Simulation summary

Formula; Symmetry; System; Method; Remark; Highest Γ-point phonon frequency [cm^-1]
LuZrTi2P2; I4mm; +0.75% biaxial strain in the (001) plane; MACE-MPA-0 (machine-learned potential); without LO-TO splitting; 323
orthorhombic Nb2Pd; No. 69; +1% (100) biaxial strain; hybrid DFT (HSE06); "doubtful: differences from other cells or methods may come from unequal k-meshes, smearings or other settings; without LO-TO splitting"; 232
orthorhombic CsRb3TeHI; No. 44; under +4.5% shear between [100] and [010]; DFT (r2SCAN); without LO-TO splitting; 711
rhombohedral ordered Ga0.5Al0.5N; No. 166; external pressure of 4.5 GPa; DFT (r2SCAN); without LO-TO splitting; 732
tetragonal BaMnGe; No. 129; external pressure of 1 GPa; DFT (r2SCAN); "doubtful: it relaxed to a cell whose proportions differ from the given one's by over 8%; without LO-TO splitting"; 214
orthorhombic Sn3Si6C; No. 44; external pressure of 4 GPa; DFT (PBEsol); without LO-TO splitting; 517
cubic CuAl; No. 221; under biaxial strain of +2.4% in the (001) plane, other dimensions fixed; DFT (PBEsol); without LO-TO splitting; 227
tetragonal Co2RuSi2; No. 139; under biaxial strain of +2% in the (001) plane, other dimensions fixed; DFT (PBEsol); without LO-TO splitting; 487
trigonal MoVS2Se2; No. 156; external pressure of 3 GPa; r²SCAN+D3(BJ); without LO-TO splitting; 445
PdNiO2; R-3m; +1% biaxial strain in the (0001) plane; MACE-MPA-0 (machine-learned potential); without LO-TO splitting; 529
BaWS4; I41/a; -; PET-OMat-S (machine-learned potential); without LO-TO splitting; 468
orthorhombic Ca2PdNiZn; No. 44; -; hybrid DFT (HSE06); without LO-TO splitting; 203
tetragonal CaVO2H; No. 123; -; DFT (r2SCAN); "not the ground state; doubtful; without LO-TO splitting"; 1729
cubic Ca2ZrMnO6; No. 225; at the lattice parameters of Sr2ZrMnO6; DFT (r2SCAN); without LO-TO splitting; 835
monoclinic Ba2CN2BrI; No. 8; external pressure of 3 GPa; DFT (r2SCAN); without LO-TO splitting; 2028
trigonal As2Se3 (arsenic(III) selenide); No. 164; +0.8% (0001) biaxial strain; rev-vdW-DF2; without LO-TO splitting; 243